Compound & Symmetry & Case & Functional & Remark & Result \\
\hline
MgZrN2 & I41/amd, no. 141 & face: (1 0 0) & a search for surface states (r²SCAN) & - & theoretical part of the gap that surface states fill 0.08 eV; theoretical reach of filled surface states into the gap 0.08 eV; theoretical reach of empty surface states into the gap 0.00 eV \\
CdBe2Se3 & Fdd2 & face: (1 0 0), atoms: as cut & a search for surface states (r²SCAN) & - & theoretical part of the gap that surface states fill 0.70 eV; theoretical reach of filled surface states into the gap 0.00 eV; theoretical reach of empty surface states into the gap 0.70 eV \\
In2GeTe4 & I-4, no. 82 & - & a search for surface states (r²SCAN+rVV10) & the crystal distorts in a learned potential & theoretical part of the gap that surface states fill 0.75 eV \\
Sn3WO6 & R-3, no. 148 & - & a search for surface states (r²SCAN) & a learned potential puts a cut that couldn't be used 0.21 J/m² lower & theoretical part of the gap that surface states fill 0.00 eV; theoretical reach of filled surface states into the gap 0.00 eV; theoretical reach of empty surface states into the gap 0.00 eV \\